Calculated properties

| formula | case | theory | remark | result |
|---|---|---|---|---|
| gaseous SnH2(NH2)2⁺ | doublet, cation of: diamidodihydridotin | ωB97X-D3(BJ) | - | charge on the Sn atom from Hirshfeld population analysis (HPA) 0.76 e; Hirshfeld charge on each terminal H atom bonded to the central Sn -0.01 e; partial charge carried by each NH₂ moiety in the Hirshfeld scheme 0.13 e; integrated spin density on the Sn atom (Hirshfeld partitioning) 0.00; Hirshfeld spin population ρ_spin of each single-atom H substituent on the central Sn 0; spin population per NH2 ligand (Hirshfeld) 0.49 |
| gaseous SnH3(OMe)⁺ | doublet, cation of: trihydrido(methoxo)tin | ωB97X-D3(BJ) | - | charge on the Sn atom from Hirshfeld population analysis (HPA) 0.69 e; Hirshfeld charge on each terminal H atom bonded to the central Sn -0.01 e; net Hirshfeld charge on the methoxide ligand 0.36 e; integrated spin density on the Sn atom (Hirshfeld partitioning) 0.01; Hirshfeld spin population ρ_spin of each single-atom H substituent on the central Sn 0.01; Hirshfeld spin pop. on OMe 0.97 |
| gaseous SnH | name: tin monohydride | ωB97X-D3(BJ) | - | charge on the Sn atom from Hirshfeld population analysis (HPA) 0.14 e; charge on the H atom from Hirshfeld population analysis (HPA) -0.14 e; integrated spin density on the Sn atom (Hirshfeld partitioning) 0.97; integrated spin density on the H atom (Hirshfeld partitioning) 0.03 |
| gaseous SnH2(NMe2)2⁻ | doublet, anion of: bis(dimethylamido)dihydridotin | ωB97X-D3(BJ) | the ion is at best metastable | charge on the Sn atom from Hirshfeld population analysis (HPA) 0.17 e; minimum Hirshfeld atomic charge among terminal H atoms on the central Sn -0.18 e; maximum Hirshfeld charge among terminal H ligands on the Sn center -0.16 e; least positive Hirshfeld partial charge on a dimethylamido (NMe2) ligand -0.42 e; highest Hirshfeld charge on an NMe2 ligand -0.41 e; integrated spin density on the Sn atom (Hirshfeld partitioning) 0.52 |
| gaseous Sn(nBu)Cl3⁻ | doublet, anion of: butyltrichlorotin | ωB97X-D3(BJ) | - | charge on the Sn atom from Hirshfeld population analysis (HPA) 0.33 e; Hirshfeld charge on the butyl ligand -0.21 e; minimum Hirshfeld charge on a single Cl atom -0.40 e; highest Hirshfeld charge on any Cl atom -0.33 e; integrated spin density on the Sn atom (Hirshfeld partitioning) 0.49; Hirshfeld spin population on the butyl ligand 0.10 |
| gaseous Sn(OMe)⁺ | singlet, cation of: methoxotin | ωB97X-D3(BJ) | - | charge on the Sn atom from Hirshfeld population analysis (HPA) 1.03 e; net Hirshfeld charge on the methoxide ligand -0.03 e |
| gaseous Sn(O)H⁻ | singlet, anion of: hydridooxotin | ωB97X-D3(BJ) | - | charge on the Sn atom from Hirshfeld population analysis (HPA) -0.11 e; charge on the O atom from Hirshfeld population analysis (HPA) -0.66 e; charge on the H atom from Hirshfeld population analysis (HPA) -0.23 e |
| gaseous Sn(OtBu)4⁻ | doublet, anion of: tetrakis(tert-butoxo)tin | ωB97X-D3(BJ) | - | charge on the Sn atom from Hirshfeld population analysis (HPA) 0.56 e; least positive Hirshfeld charge on one tert-butoxo ligand -0.40 e; most positive Hirshfeld charge on one tert-butoxo ligand -0.38 e; integrated spin density on the Sn atom (Hirshfeld partitioning) 0.49; lowest Hirshfeld spin population on one tert-butoxo ligand 0.05; highest Hirshfeld spin population on one tert-butoxo ligand 0.21 |
| gaseous SnFCl3⁻ | doublet, anion of: trichlorofluorotin | ωB97X-D3(BJ) | - | charge on the Sn atom from Hirshfeld population analysis (HPA) 0.39 e; charge on the F atom from Hirshfeld population analysis (HPA) -0.34 e; Hirshfeld (stockholder) charge of each Cl atom -0.35 e; integrated spin density on the Sn atom (Hirshfeld partitioning) 0.41; integrated spin density on the F atom (Hirshfeld partitioning) 0.02; Hirshfeld ρ_s per Cl atom 0.20 |
| gaseous Sn(OH)(Me-amd)⁻ | doublet, rearranged, anion of: (N,N'-dimethylacetamidinato)(hydroxo)tin | ωB97X-D3(BJ) | - | charge on the Sn atom from Hirshfeld population analysis (HPA) -0.07 e; integrated spin density on the Sn atom (Hirshfeld partitioning) 0.83 |
| gaseous SnH3(NHMe)⁺ | doublet, cation of: trihydrido(methylamido)tin | ωB97X-D3(BJ) | - | charge on the Sn atom from Hirshfeld population analysis (HPA) 0.64 e; Hirshfeld charge on each terminal H atom bonded to the central Sn -0.03 e; Hirshfeld charge on the methylamido ligand 0.45 e; integrated spin density on the Sn atom (Hirshfeld partitioning) 0.02; Hirshfeld spin population ρ_spin of each single-atom H substituent on the central Sn 0; Hirshfeld spin population on the methylamido ligand 0.95 |
| gaseous SnH3(OiPr) | name: trihydrido(isopropoxo)tin | ωB97X-D3(BJ) | - | charge on the Sn atom from Hirshfeld population analysis (HPA) 0.48 e; Hirshfeld charge on each terminal H atom bonded to the central Sn -0.09 e; q_Hirshfeld(OiPr) -0.23 e |
| gaseous SnO | name: tin monoxide | ωB97X-D3(BJ) | - | charge on the Sn atom from Hirshfeld population analysis (HPA) 0.50 e; charge on the O atom from Hirshfeld population analysis (HPA) -0.50 e |
| gaseous SnCl3(OMe)⁻ | doublet, anion of: trichloro(methoxo)tin | ωB97X-D3(BJ) | - | charge on the Sn atom from Hirshfeld population analysis (HPA) 0.41 e; minimum Hirshfeld charge on a single Cl atom -0.36 e; highest Hirshfeld charge on any Cl atom -0.33 e; net Hirshfeld charge on the methoxide ligand -0.35 e; integrated spin density on the Sn atom (Hirshfeld partitioning) 0.43; minimum Cl atomic spin population (Hirshfeld) 0.13 |
| gaseous SnMe2(vinyl) | name: dimethyl(vinyl)tin | ωB97X-D3(BJ) | - | charge on the Sn atom from Hirshfeld population analysis (HPA) 0.37 e; charge per CH3 ligand (Hirshfeld) -0.12 e; Hirshfeld charge on the vinyl group -0.14 e; integrated spin density on the Sn atom (Hirshfeld partitioning) 0.72; Hirshfeld spin population on each methyl ligand 0.09; vinyl ligand spin population (Hirshfeld analysis) 0.10 |
| gaseous SnF2(OH)2⁺ | doublet, cation of: difluorodihydroxotin | ωB97X-D3(BJ) | - | charge on the Sn atom from Hirshfeld population analysis (HPA) 1.13 e; Hirshfeld (stockholder) charge of each F atom -0.18 e; net Hirshfeld charge per coordinated OH group 0.11 e; integrated spin density on the Sn atom (Hirshfeld partitioning) 0.00; Hirshfeld ρ_s per F atom -0.01; sum of the O and H Hirshfeld spin populations in each hydroxo ligand 0.51 |
| gaseous SnOBr⁺ | singlet, rearranged, cation of: bromooxotin | ωB97X-D3(BJ) | - | charge on the Sn atom from Hirshfeld population analysis (HPA) 0.97 e; charge on the O atom from Hirshfeld population analysis (HPA) -0.26 e; charge on the Br atom from Hirshfeld population analysis (HPA) 0.29 e |
| gaseous SnEt2Cl2⁻ | doublet, anion of: dichlorodiethyltin | ωB97X-D3(BJ) | - | charge on the Sn atom from Hirshfeld population analysis (HPA) 0.30 e; sum of Hirshfeld atomic charges within each ethyl group -0.22 e; Hirshfeld (stockholder) charge of each Cl atom -0.43 e; integrated spin density on the Sn atom (Hirshfeld partitioning) 0.58; Hirshfeld spin population on each ethyl ligand 0.08; Hirshfeld ρ_s per Cl atom 0.13 |
| gaseous SnMeCl2⁺ | singlet, cation of: dichloro(methyl)tin | ωB97X-D3(BJ) | - | charge on the Sn atom from Hirshfeld population analysis (HPA) 0.86 e; methyl ligand Hirshfeld charge q(Me) 0.17 e; Hirshfeld (stockholder) charge of each Cl atom -0.01 e |
| gaseous SnH2(OMe2)⁺ | doublet, cation of: (dimethyl ether)dihydridotin | ωB97X-D3(BJ) | - | charge on the Sn atom from Hirshfeld population analysis (HPA) 0.64 e; Hirshfeld charge on each terminal H atom bonded to the central Sn -0.02 e; Hirshfeld charge on the dimethyl ether ligand 0.41 e; integrated spin density on the Sn atom (Hirshfeld partitioning) 0.74; Hirshfeld spin population ρ_spin of each single-atom H substituent on the central Sn 0.1; Hirshfeld spin population on the dimethyl ether ligand 0.06 |
| gaseous SnH2I2 | name: dihydridodiiodotin | ωB97X-D3(BJ) | - | charge on the Sn atom from Hirshfeld population analysis (HPA) 0.36 e; Hirshfeld (stockholder) charge of each H atom -0.06 e; Hirshfeld (stockholder) charge of each I atom -0.12 e |
| gaseous SnMe3(NHtBu)⁺ | doublet, cation of: (tert-butylamido)trimethyltin | ωB97X-D3(BJ) | - | charge on the Sn atom from Hirshfeld population analysis (HPA) 0.63 e; charge per CH3 ligand (Hirshfeld) -0.03 e; Hirshfeld charge on the tert-butylamido ligand 0.46 e; integrated spin density on the Sn atom (Hirshfeld partitioning) 0.02; Hirshfeld spin population on each methyl ligand 0.02; Hirshfeld spin population on the tert-butylamido ligand 0.95 |
| gaseous SnH2(OMe)⁺ | singlet, cation of: dihydrido(methoxo)tin | ωB97X-D3(BJ) | - | charge on the Sn atom from Hirshfeld population analysis (HPA) 0.98 e; Hirshfeld charge on each terminal H atom bonded to the central Sn 0.02 e; net Hirshfeld charge on the methoxide ligand -0.03 e |
| gaseous SnBr2I⁻ | singlet, anion of: dibromoiodotin | ωB97X-D3(BJ) | - | charge on the Sn atom from Hirshfeld population analysis (HPA) 0.12 e; Hirshfeld (stockholder) charge of each Br atom -0.37 e; charge on the I atom from Hirshfeld population analysis (HPA) -0.37 e |